| Crystal | Space group | Method | Result |
|---|---|---|---|
| Hg3O2Cl2 | P21/c | r2SCAN+rVV10 | net magnetic moment μ 0.00 μ_B/atom |
| CoO2 | Pna21 | r2SCAN+U | net magnetic moment μ 0.00 μ_B/atom |
| triclinic LiVTcO₅ | P1̄ | r2SCAN+U | volume per atom 12.0 Å3/atom |
| CuBeGeO4 | Pccm | r²SCAN | E_f -1.75 eV/atom |